Computed values

Compound; Symmetry; Case; Theory; Result
Mo-V compound MoV2; Fd-3m, No. 227; -; r²SCAN; "near-Fermi-level density of states (DOS, window half-width ≈ 0.2 eV) 0.558 states/eV per atom; arithmetic mean of the Voigt and Reuss shear moduli 80.72 GPa; polycrystalline Young's modulus (Hill) 216.5 GPa; single-crystal elastic constant C11 340.6 GPa; single-crystal elastic constant C12 170.3 GPa; single-crystal elastic constant C44 77.90 GPa"
Sc-Ir-Ga compound ScIr2Ga2; I4/mmm, No. 139; on the lattice of LaIr2Ga2; HSE06; near-Fermi-level density of states (DOS, window half-width ≈ 0.2 eV) 0.369 states/eV per atom
scandium sulfide (Sc2S); P4/nmm, No. 129; +1.5% biaxial strain in the (100) plane, other dimensions held; r²SCAN; "near-Fermi-level density of states (DOS, window half-width ≈ 0.2 eV) 0.743 states/eV per atom; strain energy 4.923 meV per atom; average in-plane stress (σ_xx + σ_yy)/2 (tensile > 0) 2.417 GPa"
BaAg2Ga; R-3m; -; SCAN; "near-Fermi-level density of states (DOS, window half-width ≈ 0.2 eV) 0.488 states/eV per atom; avg. Fermi velocity v_F 6.224 10⁵ m/s"
Ge3Pb3C2; R3m, No. 160; -; r2SCAN+SOC; near-Fermi-level density of states (DOS, window half-width ≈ 0.2 eV) 0.221 states/eV per atom
gamma-Nb4N3; -; -; SG4; near-Fermi-level density of states (DOS, window half-width ≈ 0.2 eV) 0.395 states/eV per atom
Mg-Sc-Sn compound MgSc2Sn; P4/mmm, No. 123; -; SG4; "near-Fermi-level density of states (DOS, window half-width ≈ 0.2 eV) 1.075 states/eV per atom; avg. Fermi velocity v_F 2.639 10⁵ m/s; arithmetic mean of the Voigt and Reuss shear moduli 41.22 GPa; polycrystalline Young's modulus (Hill) 102.8 GPa; single-crystal elastic constant C11 117.5 GPa; single-crystal elastic constant C12 26.98 GPa"
silver gallium germanide (AgGa2Ge); P4/mmm, No. 123; on the lattice of MgGa2Ge; LDA; near-Fermi-level density of states (DOS, window half-width ≈ 0.2 eV) 0.366 states/eV per atom
In-Au-Ag compound In2AuAg; Fm-3m, No. 225; on the lattice of Mg2AuAg; PBEsol; "near-Fermi-level density of states (DOS, window half-width ≈ 0.2 eV) 0.415 states/eV per atom; direction-averaged Drude plasma frequency 8.349 eV; ⟨ρλ⟩ (orientational average) 7.914 10⁻¹⁶ Ω m²"
InMg; P4/mmm; -; TPSS; near-Fermi-level density of states (DOS, window half-width ≈ 0.2 eV) 0.397 states/eV per atom
Ti-Au-Al compound TiAu2Al; P63/mmc, No. 194; -; vdW-DF2; near-Fermi-level density of states (DOS, window half-width ≈ 0.2 eV) 0.909 states/eV per atom
La-Zr-Ni-Ga compound LaZrNi4Ga2; P-6m2, No. 187; -; HSE06; near-Fermi-level density of states (DOS, window half-width ≈ 0.2 eV) 0.530 states/eV per atom
calcium chromium manganese phosphide (CaCrMnP2); I-4m2, No. 119; -3% biaxial strain in the (100) plane; SCAN+rVV10; "near-Fermi-level density of states (DOS, window half-width ≈ 0.2 eV) 0.407 states/eV per atom; spin polarization P close to the Fermi level -9.29 %; maximum site-projected spin moment 1.951 μ_B"
W-Cu-Sn compound WCu6Sn; P4/mmm, No. 123; -; optB86b-vdW; near-Fermi-level density of states (DOS, window half-width ≈ 0.2 eV) 0.366 states/eV per atom
Nb-Cr-Fe compound Nb2CrFe; Fm-3m, No. 225; -; WC; near-Fermi-level density of states (DOS, window half-width ≈ 0.2 eV) 0.655 states/eV per atom
BaAuIn3; I4mm; +2% biaxial strain in the (110) plane, other dimensions held; PBEsol+D3(BJ); near-Fermi-level density of states (DOS, window half-width ≈ 0.2 eV) 0.424 states/eV per atom